DFT results

At the PBEsol level, a (100)-oriented film of CaCo2P2 (about 8 Å thick, orientation given in the ordered crystal's axes, with strontium in place of the outermost calcium) shows a mean NN distance of 2.323 Å, a z_max − z_min of the atomic positions of 6.423 Å and a first-neighbor distance from a substitutional site to the film's host atoms of 3.058 Å. At the r2SCAN level, the (11-20) face of rhombohedral In5N3P2 (space group R3m) (film thickness 3.7 Å) shows a mean NN distance of 2.187 Å, a film thickness (nucleus to nucleus) of 3.129 Å and a separation of the closest pair of atoms of 2.045 Å. At the HSE06 level, the (100) face of monoclinic In5P2As3 (space group C2) (film thickness 19.0 Å) shows a mean NN distance of 2.577 Å, a film thickness (nucleus to nucleus) of 17.93 Å and a separation of the closest pair of atoms of 2.390 Å. According to r2SCAN, the (10-10) face of trigonal Zr2NbCN2 (space group P-3m1) (film thickness 11.1 Å) has a mean NN distance of 2.162 Å, a film thickness (nucleus to nucleus) of 9.951 Å and a separation of the closest pair of atoms of 1.951 Å.